Task: estimate the PBE result for a neutral C interstitial in HfTaNbC3 in P3m1 (24-atom cell, from the pure elements).
Answer: defect formation energy 4.69 eV